| crystal | space group | method | calculated band-gap energy [eV] |
|---|---|---|---|
| PtSi2 | Fm-3m | HSE06 | 0.0 |